First-principles data

Task: estimate the r²SCAN+rVV10 result for Pca2₁ Hf0.5Zr0.5O2 with 12.5% Ce on the cation sites (clamped to the polar phase's (001) plane at -2% biaxial strain, in its own lowest orientation, one quasi-random Hf14Zr14Ce4O64 cell).
Answer: Bader charge of Ce (average) 2.41 e, Bader charge of Hf (average) 2.73 e, Bader charge of Zr (average) 2.69 e and Bader charge of O (average) -1.33 e

Task: estimate the r2SCAN meta-GGA result for an O atom (bonded to 2 Ga and 1 Zn; 3.88 Å from the defect) at an O vacancy (charge 0; the missing O was bonded to 3 Ga; nearest metals Ga at 1.2 Å, Ga at 1.7 Å, Ga at 3.0 Å, Zn at 3.1 Å and Ga at 3.5 Å) in a-InGaZnO (In:Ga:Zn = 1:4:1) (remark: such values missed their lab check; a learned potential made the glass).
Answer: ¹⁷O quadrupolar coupling constant C_Q 5.70 MHz and asymmetry parameter of the nuclear quadrupole interaction 0.44

Task: estimate the r²SCAN+rVV10 result for the band of the antisymmetric C-H stretch of CH3 bonded to Si (the lower in wavenumber of 2 such; 4 modes per cell) at the reacting site after the step SiMe3(NMe2) → SiMe3* + NMe2* on clean (111) surface of aluminum (1.1 nm² cell) (remark: such values missed their lab check in r2SCAN+rVV10; the product may have lower forms).
Answer: intensity-weighted ⟨ν̃_harm⟩ 3071 cm^-1, Morse-estimated fundamental ν01 2943 cm^-1 and harmonic band position after H → D exchange 2271 cm^-1

Task: estimate the RPBE//rev-vdW-DF2 result for Ir(acetylacetonato)3 on (111)-oriented Ir with predeposited Zn at an areal density of 15.5 atoms/nm² (1.61 nm² cell, acac: acetylacetonate) (remark: the same calculation in rev-vdW-DF2 missed its lab check on clean surfaces; the clean surface was searched harder than the layer; it binds differently on the clean surface).
Answer: adsorption energy difference from the bare surface (positive if weaker) -1.28 eV

Q: What does rev-vdW-DF2 give for CoCl adsorbed on the N(CH3)2-precovered Si-terminated CoSi2(111) surface (3.6 N(CH3)2/nm²) (1.12 nm² cell)?
A: The minimum bond length from adsorbed-species cobalt to surface silicon is 2.27 Å, the nearest-neighbor distance from adsorbate Co to surface Co is 2.57 Å and the adsorbate Co–Cl bond length is 2.19 Å.

Task: estimate the r²SCAN with semicore states result for an O atom (bonded to 2 In and 1 Zn at 1.91 to 2.15 Å) in amorphous In-Ga-Zn oxide (In:Ga:Zn = 2:1:2) (defect-free, quenched sample 7) (remark: such values missed their lab check; a learned potential made the glass).
Answer: ¹⁷O quadrupolar coupling constant C_Q -5.18 MHz

Task: estimate the ωB97M-V/SMD//B3LYP-D4 result for the aqueous cleavage of the Si-H bond of SiF3-H by HF with H3O⁺ (3 further explicit waters, etchant at 1 mol/L, its parts already together, associative path) (remark: this method missed its lab check).
Answer: electronic energy change on forming the reactant complex from the isolated reactants -22.4 kJ mol⁻¹, electronic energy of the first transition state relative to the separated reactants (Si-F forms, Si-O forms and H transfer) 5.1 kJ/mol, electronic energy of the adduct intermediate relative to the separated reactants -28.6 kJ mol⁻¹, electronic energy of TS2 (Si–H bond cleavage and H transfer) relative to separated reactants 7.5 kJ mol⁻¹ and electronic energy of the post-reaction complex with respect to the separated reactants -119.1 kJ mol⁻¹

Task: estimate the HSE06 at r²SCAN's lattice result for the Al–C complex (Al(Zr)–C(O)) in HZO in Pc (polar orthorhombic phase, Hf and Zr in alternate (001) planes, charge +3, at a 3-fold site of O, C1 symmetry).
Answer: average C–O bond length over 2 bonds to the defect C 1.290 Å and average Al–O bond length over 3 bonds to the defect Al 1.831 Å

Task: estimate the DFT (PBEsol) result for B interstitial at the B20-CoSi(001)/Ru(0001) CSL interface (one solute atom per 0.96 nm², matched at 5:15 surface cells, rotated by 11.6°, Ru strained by 2.5% and -1.4%) (remark: the same calculation in r2SCAN missed its lab check; an idealized interface, with no sites tried inside the Ru; the interface was relaxed in a higher electronic state; the conductor would break within itself first).
Answer: free-surface minus interface segregation energy per solute atom (Rice-Wang, negative = embrittling), with the solute on the Ru fracture surface 0.03 eV

Task: estimate the r²SCAN+rVV10 result for a top La atom (originally bonded to 8 Cl) carrying 3 C2H5 (the surface has 3 Cl fewer) on LaCl3(10-10) slab (1.96 nm² cell).
Answer: Bader partial charge on the lanthanum atom 2.01 e, total Bader charge on the ligands -1.66 e, La atom outward displacement 0.11 Å, smallest bond length linking the lanthanum atom to the surface 2.88 Å and number of remaining La–surface bonds 5

Q: What does r²SCAN+rVV10 give for one H2O molecule in Y2Si2O7 in the amorphous state (at one cell's bottleneck, centred 1.81 Å from the nearest atom of the undisturbed glass, closest contact H to O 1.35 Å, at the transition state) (remark: a learned potential made the glass; bonds of the glass change; for the intact gas, which may also react with the glass; the gas reacts beyond the saddle; a lower path may be missing)?
A: The 7th highest harmonic normal-mode frequency of the gas species with the glass network fixed is 540 cm^-1 and the 8th highest harmonic normal-mode frequency of the gas species with the glass network fixed is 500 cm^-1.

Task: estimate the DD-PBE0 on HSE06 geometries result for N on O's site next to N on O's site in alpha-quartz GeO2 in P3121 (charge +1, spin 1/2, about C1 symmetry).
Answer: spin population summed over all Ge atoms 0.01 electrons, spin population summed over all N atoms 0.95 electrons and spin population summed over all O atoms 0.04 electrons

Q: What does HSE06 on r²SCAN+rVV10 geometries give for Mg/Nb co-doped tetragonal HfO2 (P42/nmc) with 6.25% Mg and 12.5% Nb on the cation sites (stress-free, one quasi-random Hf26Nb4Mg2O64 cell) (remark: not checked against measurements; the tetragonal cell is distorted, and is tetragonal only on average)?
A: The E_HOMO − E_HOMO(polar Pca2_1 phase), anion-aligned is -0.26 eV and the ΔEC relative to the polar Pca21 phase (aligned at the anions) is -0.11 eV.

Task: estimate the r2SCAN meta-GGA result for He at an interstitial site in rhodium aluminide in Pm-3m (most stable site, He next to 1 Al and 1 Rh) (remark: rough, from a coarse k-mesh).
Answer: relaxation volume 9.9 Å³

Task: estimate the r²SCAN on r²SCAN+rVV10 geometries result for a C atom (bonded to H and 2 C, and to Co of the surface; one of 2 alike) of intact adsorbed Mo(C6H6)2 on clean (0001) surface of cobalt (coverage 1.19 per nm²) (remark: partly dissociated, with a bond stretched by over 18%).
Answer: ground-state QTAIM charge of C -0.07 e, atoms-in-molecules (AIM) charge on C with the core vacancy present and its charge counted -1.19 e, adsorbate's uptake of Bader electrons in response to core ionisation (overstates the charge transfer) 0.96 and CLS_max − CLS_min for C 1s over like atoms (initial state) 0.29 eV

Q: What does PBEsol on HSE06 geometries give for the N–Si complex (N(As)–Si(Ga)) in gallium(III) arsenide (charge 0, spin 1/2, about Cs symmetry) (remark: this charge is never the stable one; probably depends on the cell's size)?
A: The spin population summed over all As atoms is 0.41 electrons, the spin population summed over all Ga atoms is 0.46 electrons, the spin population summed over all N atoms is 0.06 electrons and the spin population summed over all Si atoms is 0.07 electrons.

Task: estimate the PBEsol ΔSCF on r²SCAN+rVV10 geometries result for a Ti atom (bonded to 4 O, and to 2 Mo of the surface) of intact adsorbed Ti(OMe)4 on clean (110) surface of molybdenum (coverage 0.89 per nm²) (remark: its lab check passed, but had no case like this; its calibration, in a metal, may not carry over; less sure for a transition metal in a compound).
Answer: Ti 2p3/2 core-level binding energy (CLBE, Fermi-level reference, aligned to one measured peak) 454.56 eV

Task: estimate the RPBE//rev-vdW-DF2 result for H2 adsorbate on gamma-TiAl(110) (Al termination) precovered with H at 8.8 nm⁻² (1.37 nm² cell) (remark: the same calculation in rev-vdW-DF2 missed its lab check on clean surfaces).
Answer: ΔE_ads (negative for stable adsorption) -0.15 eV and adsorption energy difference from the bare surface (positive if weaker) -0.15 eV

Task: estimate the r²SCAN ΔSCF on r²SCAN+rVV10 geometries result for a C atom (bonded to 3 F and C; C-F 1.32 to 1.37 Å, C-C 1.54 Å) of intact adsorbed hexafluoroacetylacetone (enol) on bare MgO(100) (coverage 0.71 per nm²) (remark: its lab check passed, but had no case like this; at best metastable, as a reacted form is lower; a bond of the surface opens; less sure, as electrons probably drifted into a level that the hole pulls down).
Answer: C 1s core-level binding energy (CLBE, from the surface's pre-adsorption vacuum level, aligned to one measured peak) 296.83 eV

Q: What does G0W0@ωB97X-D3(BJ)//ωB97X-D3(BJ) give for gaseous Ni(NH3) (name: amminenickel) (remark: not checked against measurements; a ground state's spin is unsure; spin-contaminated)?
A: The negative of the energy of occupied level 1 relative to vacuum, counted from the highest, degenerate levels grouped is 5.5 eV, the negative of the energy of occupied level 2 relative to vacuum, counted from the highest, degenerate levels grouped is 6.4 eV, the negative of the energy of occupied level 3 relative to vacuum, counted from the highest, degenerate levels grouped is 7.2 eV, the negative of the energy of occupied level 4 relative to vacuum, counted from the highest, degenerate levels grouped is 7.3 eV, the negative of the energy of occupied level 5 relative to vacuum, counted from the highest, degenerate levels grouped is 7.8 eV and the negative of the energy of occupied level 6 relative to vacuum, counted from the highest, degenerate levels grouped is 8.2 eV.

Q: What does PBEsol on r²SCAN geometries give for Au diffusion via vacancies in titanium diboride in P6/mmm (on Ti's site, paired with a vacancy of Ti) (remark: not checked against measurements; an upper bound; activation energies built on it missed their lab check)?
A: The migration energy in the (001) plane is 5.35 eV, the upper bound on the barrier to 3D long-range migration, Em is 8.97 eV and the highest saddle-point energy for solute jumps, relative to the most stable solute–vacancy pair is 0.90 eV.

Task: estimate the G0W0@ωB97X-D3(BJ)//ωB97X-D3(BJ) result for gaseous V(NHMe)4 (name: tetrakis(methylamido)vanadium) (remark: not checked against measurements).
Answer: negative of the energy of occupied level 13 relative to vacuum, counted from the highest, degenerate levels grouped 14.4 eV, negative of the energy of occupied level 14 relative to vacuum, counted from the highest, degenerate levels grouped 15.3 eV, negative of the energy of occupied level 15 relative to vacuum, counted from the highest, degenerate levels grouped 15.8 eV, negative of the energy of occupied level 16 relative to vacuum, counted from the highest, degenerate levels grouped 21.0 eV and negative of the energy of occupied level 17 relative to vacuum, counted from the highest, degenerate levels grouped 26.1 eV

Q: What does DD-PBE0 on HSE06 geometries give for a Hg substitutional on Si in alpha-quartz silicon dioxide (charge -1, spin 1/2, about C2 symmetry, nucleus: Si with 4 O at 1.58 to 1.64 Å, 3.38 Å from the atom with the most spin, mean of 2 alike)?
A: The Voronoi spin population of the atom is 0.001 electrons.

Task: estimate the r2SCAN meta-GGA result for SnS-type Janus monolayer Ge2STe having Ge–S atoms on the top face and Ge–Te atoms on the bottom face (in a form with the polar displacement along the diagonal, on its own relaxed lattice) (remark: not checked against measurements; the gap closes away from the polar form, so it's sensitive to the k-mesh).
Answer: energy relative to the polar phase 97.31 meV per 4-atom cell

Q: What does HSE06 ΔSCF on r²SCAN geometries give for the F–vacancy complex (F(O)–Va(O)) in cubic scandium(III) oxide in Ia-3 (charge -3, atom: O with 4 Sc at 2.04 to 2.41 Å, 5.5 Å from the defect) (remark: such values missed their lab check)?
A: The O 1s BE shift vs. pristine crystal is -1.01 eV.

Task: estimate the optB88-vdW on rev-vdW-DF2 geometries result for an ordered monolayer of the sulfonic acid C4H10O3S (R-SO3H → RSO3* + ½ H2, R = butyl) on (111) face of bare platinum (3.75 molecules per nm², 1 per cell) (remark: not checked against measurements).
Answer: grafting energy per molecule from the vapour onto the ungrafted surface (favourable when negative) -0.94 eV

Q: What does HSE06 (partly with r²SCAN force constants) + T-matrix and Boltzmann transport give for Se on N's site in beta-Si3N4 in P63/m (2c (on the threefold axis) N site, charge -1, no free-carrier scattering, averaged over directions) (remark: the same calculation in r2SCAN missed its lab check on dopants that give free carriers; the defect's scattering is probably a little low; may not be converged in the phonon mesh; this method makes the pure crystal's conductivity far too high; a defect's relative effect may be much too large)?
A: The critical defect density nc for a 10% loss of lattice thermal conductivity (LTC) at 300 K is 2.8e+18 per cm³ and the critical defect density nc for a 50% loss of lattice thermal conductivity (LTC) at 300 K is 4.4e+19 per cm³.

Q: What does HSE06 on r²SCAN geometries give for an O atom (neighbours Zn at 1.90 Å (which has 3 O), Zn at 1.95 Å (4 O), Zn at 2.02 Å (4 O), Zn at 2.16 Å (5 O); 2.62 Å from the defect) at an O vacancy holding one H (charge -1; as H on metal; the missing O was bonded to 2 In and 1 Zn; nearest metals Zn at 1.9 Å, In at 2.1 Å, In at 2.2 Å, Zn at 2.6 Å and Zn at 2.9 Å) in amorphous InZnO_x (In/Zn = 1/3) (remark: such values missed their lab check; a learned potential made the glass; it may ionize in a larger cell; metals trap two of the electrons, and in HSE06 such forms are almost never as stable as charge +1)?
A: The ¹⁷O quadrupolar coupling constant C_Q is 2.84 MHz and the asymmetry parameter of the nuclear quadrupole interaction is 0.36.

Task: estimate the r²SCAN ΔSCF on r²SCAN+rVV10 geometries result for a Ti atom (in ClTi; bonded to Cl, and to 3 O of the surface) of the adsorbed product of the step O-H* + (O)2TiCl2* → (O)3TiCl* + HCl (earlier: TiCl4 binds at O-H and loses Cl as HCl, then the grafted group loses Cl as HCl to another O-H) on hydroxylated α-Al2O3(0001), with 15.3 bridging OH per nm² (coverage 0.73 per nm²) (remark: not checked against measurements; the product may have lower forms; less sure, as electrons probably drifted into a level that the hole pulls down; less sure for a transition metal in a compound).
Answer: Ti 2p3/2 BE shift from Ti with 4 bonded Cl neighbors in TiCl4 vapor -3.72 eV and Ti 2p3/2 core-level shift minus its initial-state part, relative to Ti bonded to 4 Cl in gas-phase TiCl4 -0.70 eV

Q: What does r²SCAN+rVV10 give for the etch step (*GeH)(*Si)2Si(OH) + H2O(g) → (*GeH)(*Si)Si(OH)2 + *SiH (H2O breaking the Si-Si back bond) on Si0.5Ge0.5(100)-2×1 with one H saturating the dangling bond of each dimer atom (at the Si that starts bonded to O at 1.66, Si at 2.35, Si at 2.36 and Ge at 2.47 Å, whose 2.36 Å bond breaks, 1.22 nm² cell) (remark: its k-points omit Γ, so the gap may be too wide; one random arrangement of the alloy)?
A: The calculated pre-reaction bandgap of the thin slab with surface states is 1.62 eV, the calculated thin-slab energy gap at the reaction saddle point, taking surface states into account is 1.49 eV and the calculated gap between the highest occupied and lowest unoccupied levels of the thin slab with adsorbed products, including surface states is 1.74 eV.

Q: What does r2SCAN meta-GGA give for an In atom (bonded to 5 O; 3.83 Å from the defect) at an O vacancy holding one H (charge -1; as H on metal; the missing O was bonded to 1 In, 1 Ga and 2 Zn; nearest metals Ga at 1.8 Å, Zn at 2.1 Å, In at 2.4 Å, Zn at 2.7 Å and Ga at 3.2 Å) in a-InGaZnO (In:Ga:Zn = 3:2:1) (remark: not checked against measurements; a learned potential made the glass; it may ionize in a larger cell; metals trap two of the electrons, and in HSE06 such forms are almost never as stable as charge +1; without the cell's charged background, about 0.2 eV higher per unit of positive charge; with the core hole its sign may differ)?
A: The initial-state In 1s binding energy relative to the average for indium in the defect-free film is 0.19 eV and the In 1s BE shift (initial state only, same atom, defective minus pristine) is 0.08 eV.

Q: What does r²SCAN on HSE06 geometries give for the Sc–vacancy complex (Sc(Zr)–Va(O)) in baddeleyite (zirconium oxide) (charge 0, spin 1/2, on the O site with 3 Zr at a mean 2.09 Å, about C1 symmetry, nucleus: Sc with 6 O at 2.06 to 2.22 Å, part of the defect, 4.16 Å from the atom with the most spin)?
A: The Voronoi spin population of the atom is 0.125 electrons.